Calculated properties

Calculations on a Co interstitial in B4C in Cm, No. 8 with r²SCAN yield a dNN(Co–B) at q = +2 of 2.01 Å and a dNN(Co–B) at q = +1 of 2.01 Å.